Calculated properties

r2SCAN with HSE06's shift gives glassy GeSbTeS (atomic ratio Ge:Sb:Te:S = 20:5:29:46) (remark: a learned potential made the glass) a refractive index n at λ = 1550 nm of 2.829.

r2SCAN with HSE06's shift predicts that glassy SnTeSe (atomic ratio Sn:Te:Se = 11:44:45) (remark: a learned potential made the glass) has a refractive index n at λ = 1550 nm of 3.789.

r2SCAN with HSE06's shift gives glassy SiSe (atomic ratio Si:Se = 42:58) (remark: a learned potential made the glass) a refractive index n at λ = 1550 nm of 2.234.

r2SCAN with HSE06's shift predicts that glassy InAsTe (atomic ratio In:As:Te = 11:50:39) (remark: a learned potential made the glass) has a refractive index n at λ = 1550 nm of 4.240.

r2SCAN with HSE06's shift predicts that glassy GeSe (atomic ratio Ge:Se = 31:69) (remark: a learned potential made the glass) has a refractive index n at λ = 1550 nm of 2.465.

r2SCAN with HSE06's shift gives glassy GeSe$_{4}$ (remark: a learned potential made the glass) a refractive index n at λ = 1550 nm of 2.452.

r2SCAN with HSE06's shift predicts that glassy GeTeSeS (atomic ratio Ge:Te:Se:S = 20:50:25:5) (remark: a learned potential made the glass) has a refractive index n at λ = 1550 nm of 3.412.

r2SCAN with HSE06's shift gives glassy AsSeS (atomic ratio As:Se:S = 5:10:85) (remark: a learned potential made the glass) a refractive index n at λ = 1550 nm of 2.129.

r2SCAN with HSE06's shift predicts that glassy GeSbSe (atomic ratio Ge:Sb:Se = 49:15:36) (remark: a learned potential made the glass) has a refractive index n at λ = 1550 nm of 4.167.

r2SCAN with HSE06's shift gives amorphous Ge21Sb13Se40Te26 (remark: a learned potential made the glass) a refractive index n at λ = 1550 nm of 3.162.

r2SCAN with HSE06's shift predicts that glassy InSiSe (atomic ratio In:Si:Se = 20:22:58) (remark: a learned potential made the glass) has a refractive index n at λ = 1550 nm of 2.570.

r2SCAN with HSE06's shift gives glassy AgGeSiS (atomic ratio Ag:Ge:Si:S = 20:19:11:50) (remark: a learned potential made the glass) a refractive index n at λ = 1550 nm of 2.671.

r2SCAN with HSE06's shift gives amorphous Ge11Si6Te65S18 (remark: a learned potential made the glass) a refractive index n at λ = 1550 nm of 3.765.

r2SCAN with HSE06's shift predicts that glassy GeTeS (atomic ratio Ge:Te:S = 18:50:32) (remark: a learned potential made the glass) has a refractive index n at λ = 1550 nm of 3.428.

r2SCAN with HSE06's shift predicts that glassy GeAsSeS (atomic ratio Ge:As:Se:S = 6:44:37:13) (remark: a learned potential made the glass) has a refractive index n at λ = 1550 nm of 2.804.

r2SCAN with HSE06's shift predicts that glassy Sb$_{4}$TeS$_{5}$ (remark: a learned potential made the glass) has a refractive index n at λ = 1550 nm of 3.075.

r2SCAN with HSE06's shift gives glassy GeSiS (atomic ratio Ge:Si:S = 50:8:42) (remark: a learned potential made the glass) a refractive index n at λ = 1550 nm of 3.541.

r2SCAN with HSE06's shift predicts that glassy SbTe (atomic ratio Sb:Te = 31:69) (remark: a learned potential made the glass) has a refractive index n at λ = 1550 nm of 5.055.

r2SCAN with HSE06's shift gives amorphous Si28Te72 (remark: a learned potential made the glass) a refractive index n at λ = 1550 nm of 2.948.

r2SCAN with HSE06's shift gives glassy SnAsSbTe (atomic ratio Sn:As:Sb:Te = 8:50:12:30) (remark: a learned potential made the glass) a refractive index n at λ = 1550 nm of 4.918.

r2SCAN with HSE06's shift gives amorphous Ga12Sb7Te43S38 (remark: a learned potential made the glass) a refractive index n at λ = 1550 nm of 3.913.

r2SCAN with HSE06's shift predicts that glassy AgSbTeSe (atomic ratio Ag:Sb:Te:Se = 15:21:56:8) (remark: a learned potential made the glass) has a refractive index n at λ = 1550 nm of 4.828.

r2SCAN with HSE06's shift gives glassy GeTeS (atomic ratio Ge:Te:S = 50:27:23) (remark: a learned potential made the glass) a refractive index n at λ = 1550 nm of 4.126.

r2SCAN with HSE06's shift gives glassy GaAsSe (atomic ratio Ga:As:Se = 17:50:33) (remark: a learned potential made the glass) a refractive index n at λ = 1550 nm of 3.302.